When WZ Al₀.₆₇Sc₀.₃₃N(0001) between (0001)-oriented ruthenium plates with no voltage across them (8 cation planes thick, ordered alloy with zigzag chains of the rarer cation, hcp Ru strained to fit the film, abrupt single-domain model, with 1 N added for each outermost cation at its top interface) is calculated with PBEsol on r2SCAN+rVV10 geometries (remark: not checked against measurements), the difference between the polarities in the two interfaces' mean electron barrier (polarized up minus down) is -0.23 eV and the energy difference between the polarities (polarized up minus down) is -2.53 J/m².

We ran HSE06 on r2SCAN+rVV10 geometries on monoclinic (P21/c) HfO2 with Ba on 6.25% of the cation sites and compensating vacancies on 3.12% of the O sites (clamped to the polar phase's (001) plane at -2% biaxial strain, in its own lowest orientation, one quasi-random Hf30Ba2O62 cell) (remark: not checked against measurements; the monoclinic phase is strongly distorted) and found that its highest filled level relative to the polar Pca21 film's (aligned at the anions) is -0.17 eV and its lowest empty level relative to the polar Pca21 film's (aligned at the anions) is -0.23 eV.

We ran r2SCAN+rVV10 on r2SCAN geometries on cleavage through a sheet of interstitial B in the (111) plane of Rh (Fm-3m) (4.0 B per nm² or 1 per 4 primitive cells of the plane, neutral cell, cut between atomic planes 2.19 Å apart) (remark: not checked against measurements; r2SCAN probably overstates the clean faces' magnetism) and found that its change in the relaxed work of separation per B atom (its segregation energy from the crystal to the new surface, negative if it embrittles) is -0.20 eV, its relative change in the relaxed work of separation (from the pure crystal's) is -2.4 % and its relaxed work of separation (both faces together) is 5.19 J/m².

When an O atom (bonded to 4 Zn at 1.94 to 2.09 Å) in gallium zinc oxide (amorphous, 1 Ga per 5 Zn) (non-defective cell, melt-quench realization 6) is calculated with HSE06 on r2SCAN geometries (remark: such values missed their lab check; a learned potential made the glass), the quadrupole coupling C_Q of ¹⁷O is 1.84 MHz.

We ran HISS on interstitial carbon near the 4H-SiC(0001)/Al₂O₃ interface (0.5 Å into the amorphous Al2O3 from interface 2, the C face, (000-1), of 4H-SiC against Al2O3, bonded to 1 C + 3 Si at charge +2, bonded to 2 Al + 1 C + 1 Si at charge -4, Fermi level at the VBM of 4H-SiC, against graphite) (remark: one site in one model; includes a wider rearrangement of the stack; involves a charge that breaks a bond of the interface's own; the defect moves or rebonds away from this site; not checked against measurements) and found that its formation energy (charge -4) is 12.20 eV.

We ran PBEsol on HSE06 geometries on a defect pair of a Ti-on-Hf substitution and an interstitial Li atom in m-hafnium dioxide (charge 0, spin 1/2, about C1 symmetry, nucleus: Ti with 7 O at 2.02 to 2.41 Å and 1 Li at 2.31 Å, part of the defect and with the most spin) (remark: not checked against measurements) and found that its quadrupole coupling eQVzz/h of ⁴⁷Ti is -50.5 MHz.

We ran r²SCAN on an isolated [100] wire in vacuum, 1.02 nm in diameter, of triniobium aluminide (Pm3̄n, cubic) (24 atoms per unit cell, composition Al₆Nb₁₈) and found that its share of the bulk's bonds lost in the ideal cut (bonds of up to 3.49 Å) is 29 % and its share of undercoordinated atoms in the ideal cut is 79 %.

We ran rev-vdW-DF2 on enol-Hacac(ads) on pristine TiC(100) (adsorbed as the whole molecule, 0.82 per square nanometre) (remark: the same calculation in r2SCAN+rVV10 missed its lab check; a bond of the surface opens) and found that its adsorption energy (negative if bound) is -0.94 eV.

We ran RPBE//rev-vdW-DF2 on CH₃CH₂O adsorbed on (CH₃)₃CN-precovered Mo(110) with 2.9 (CH₃)₃CN per nm² (lateral cell area: 1.75 nm²) (remark: the same calculation in rev-vdW-DF2 missed its lab check on clean surfaces) and found that its formation energy (against CH4(g), H2O(g) and H2(g)) is 2.00 eV.

We ran binary-encounter-Bethe (BEB) theory on G0W0 levels//ωB97X-D3(BJ) on gaseous Mo(cod)(CO)4 (name: tetracarbonyl(1,5-cyclooctadiene)molybdenum) (remark: not checked against measurements) and found that its total electron-impact ionization cross section at 50 eV is 37.2 Å², its total electron-impact ionization cross section at 70 eV is 39.8 Å², its total electron-impact ionization cross section at 100 eV is 39.1 Å², its total electron-impact ionization cross section at 200 eV is 31.6 Å², its total electron-impact ionization cross section at 500 eV is 18.8 Å² and its total electron-impact ionization cross section at 1000 eV is 11.5 Å².

When InAlP₂ in the P-4m2 structure with 3.12% substitution of In by Cd (3.4×10²⁰ cm⁻³) (ordered alloy phase, periodic dopants in the neutral charge state, lattice vectors of the r2SCAN-relaxed undoped host) is calculated with r²SCAN (remark: not checked against measurements), the change from spin-orbit coupling in the Fermi level's depth in the band (undoped host with as many holes in rigid bands) is 0.024 eV.

We ran RPBE//r2SCAN+rVV10 on the reaction O-H* + AlMe3 → O-AlMe2* + CH4 (first ligand exchange) on α-cristobalite SiO₂ (101) bearing 2.4 Me3SiO groups/nm² and 2.4 OH/nm² (lateral cell size 1.63 nm²) (remark: r2SCAN+rVV10 missed its lab check on barriers) and found that its activation barrier (from the adsorbed state) is 0.43 eV, its transition-state energy (relative to the separated reactants) is 1.40 eV and its reverse barrier (from the adsorbed products) is 1.59 eV.